Simulation summary

α-cristobalite SiO2(101) with 4.9 single silanols per nm², band of the symmetric Si-C stretch of CH3 bonded to Si (mixed with the symmetric Si-O stretch of O bonded to two Si; one mode per cell) at the reacting site before the step O-SiMe3* + AlMe2(OiPr) → O-AlMe(OiPr)* + SiMe4 (earlier: SiMe3(NMe2) binds at O-H and loses NMe2 as HNMe2), 1.6 nm² cell
functional: rev-vdW-DF2
remark: such values missed their lab check in r2SCAN+rVV10; less sure, as it couples to atoms that were held
harmonic frequency: 579 cm^-1

amorphous InGaZnO4 surface carrying 6.9 × 10¹⁴ OH/cm², band of the Ga-O stretch of OH bonded to Ga (one mode per cell) at the reacting site after the step O-AlCl2* + H2O → O-AlCl(OH)* + HCl (earlier: AlCl3 monomer binds at O-H and loses Cl as HCl), 1.2 nm² cell
functional: r2SCAN+rVV10
remark: such values missed their lab check in r2SCAN+rVV10; one small patch, and a learned potential made the glass; noisy force constants; the product may have lower forms
harmonic frequency: 605 cm^-1

4H-SiC [P63mc], Mg on Si's site, 4H polytype, charge -1, nearly C3v symmetry, local vibrational mode: the 2nd highest of 4, mostly of atoms other than the defect's Mg, in a phonon gap
functional: r²SCAN
remark: its lab check passed, but had no case like this
harmonic vibrational frequency: 704 cm^-1
harmonic frequency calculated in the 96-atom host supercell with one k-point: 694 cm^-1
harmonic frequency with ²⁶Mg replacing ²⁴Mg at the defect's Mg site: 702 cm^-1
ω_harm (one ¹²C → ¹³C, 2.07 Å from defect Mg): 689 cm^-1

Ru(0001) (clean), band of the antisymmetric C-H stretch of CH3 bonded to C (4 modes per cell) at the reacting site after the step ZnEt* → Zn* + Et* (earlier: ZnEt2 dissociates at its bond to Et), 1.0 nm² cell
functional: r2SCAN+rVV10
remark: such values missed their lab check in r2SCAN+rVV10; the product may have lower forms
harmonic vibrational frequency (intensity-weighted average): 3063 cm^-1
anharmonic frequency (Morse estimate): 2928 cm^-1
harmonic vibrational frequency upon H-to-D isotopic substitution: 2266 cm^-1